Simulation summary

self-consistent phonons (a learned potential corrected by PBEsol, on DFT's structure as the potential relaxed it when warm) gives Na3SbSeS3 (#160) (temperature: 300) a dynamical stabilization temperature (SCPH, PBEsol-corrected potential) of 760 K.